BEEF-vdW predicts that NdCr₂AsO [I4₁/amd] has an E_f of -1.3 eV atom⁻¹. r2SCAN+U gives Mn3O4 [I41/amd] an E_f of -2.1 eV atom⁻¹. In the lab, it shows a formation enthalpy of -1386.6 kJ/mol (298 K). r2SCAN meta-GGA predicts that Mn₃Ni₄Ga [P4/mmm] has an E_f of -0.3 eV atom⁻¹. r2SCAN+rVV10 predicts that ZrCuSiAs-type LaMnAsO has an E_f of -2.2 eV atom⁻¹. r2SCAN meta-GGA predicts that MnFe₄Co₅ [P4/m] has an E_f of -0.2 eV atom⁻¹. r2SCAN meta-GGA gives CsCl-type ZrOs an E_f of -0.6 eV atom⁻¹. r2SCAN meta-GGA predicts that LiF [R3̄m] has an E_f of -3.1 eV atom⁻¹. Measurements on LiF (Fm-3m) find a formation enthalpy of -616 kJ/mol (298 K). r2SCAN+U predicts that MnMo2Cl6 [P42/mmc] has an E_f of -1.1 eV atom⁻¹. r2SCAN meta-GGA predicts that full-Heusler Fe₂TiSi has an E_f of -0.5 eV atom⁻¹.